First-principles data

Formula; Space group; System; Method; Remark; Result
tmm adsorbed on Al/Ru-terminated RuAl(110); -; tmm: trimethylenemethane; rev-vdW-DF2; -; "total net Bader charge summed over the adsorbate atoms -0.58 e; adsorption-induced work function shift Δφ for a surface area of 1.01 nm² per adsorbate -0.50 eV; highest-frequency harmonic mode of the adsorbate 3053 1/cm"
reaction TaCp2(NH)* → TaCp(NH)* + (Cp)* on N-terminated ε-TaN(10-11); -; -; RPBE//rev-vdW-DF2; "the barrier may be far too high, as the path may not begin at the reactant's lowest pose; an earlier saddle may be higher"; activation energy from the adsorbed reactant 0.26 eV
nickel disilicide; Fm-3m, No. 225; Ni-site Nb, chemical-potential range limited by precipitation of the pure elements or by vacancies forming spontaneously, without other compounds as competing phases; RPBE on r²SCAN geometries; not checked against measurements; "solution energy of Nb under Ni-rich conditions, relative to bulk Nb 2.56 eV; solution energy of Nb under Si-rich conditions, relative to bulk Nb 1.63 eV"
H/Ge(111) at 1 ML coverage (one H atop each surface Ge); -; band of the umbrella of CH3 bonded to Si (3 modes per cell) at the reacting site after the step Ge-H* + SiMe3(NMe2) → Ge-SiMe3* + HNMe2, simulation cell of 1.2 nm²; rev-vdW-DF2; "not checked against measurements; the product may have lower forms"; IR intensity per cell with the field normal to the surface 1.3 km/mol
GaN; P63mc; Sn on Ga's site at the threading edge (a-type) dislocation, Burgers vector 1/3⟨11-20⟩, line along [0001], glide plane (1-100), core structure: 8 ring, one defect per 10.4 Å of line; DFT-r2SCAN; not checked against measurements; (+1/-1) transition level above the bulk valence band maximum for the defect at the dislocation core 1.41 eV
strontium and zirconium co-doped zinc blende GaN, 4.17 at.% Sr and 4.17 at.% Zr on the cation sublattice; -; stress-free, Ga44Sr2Zr2N48 SQS supercell, one configuration; r²SCAN+rVV10; not checked against measurements; a-axis length 4.551 angstrom
the reaction Al(hfac)(CH3)* → Al(hfac)* + CH3* on Al/Cu-terminated θ-CuAl2(101); -; hfac: hexafluoroacetylacetonate; harmonic transition-state theory on r²SCAN+rVV10//rev-vdW-DF2; the same calculation in rev-vdW-DF2 missed its lab check on barriers; "log10 of the forward rate constant in s⁻¹ at 200 °C 4.6; log10 of the forward rate constant in s⁻¹ at 300 °C 6.0; log10 of the forward rate constant in s⁻¹ at 400 °C 7.0; log10(k_rev/s⁻¹) at 300 °C, per site at unit coverages 9.4"
the reaction N2* → 2 N* on Si-terminated tetragonal WSi2(112) precovered with 14.5 Si per nm²; -; 1.24 nm² cell; harmonic transition-state theory on RPBE//rev-vdW-DF2; "the surface itself rearranges; the layer rearranges into a lower form than its reference; an adsorbed state may be short-lived; the barrier may be far too high, as the path may not begin at the reactant's lowest pose; the search may have missed a lower arrangement of the layer"; "log10 of the forward rate constant in s⁻¹ at 200 °C -7.9; log10 of the forward rate constant in s⁻¹ at 300 °C -5.0; log10 of the forward rate constant in s⁻¹ at 400 °C -2.9"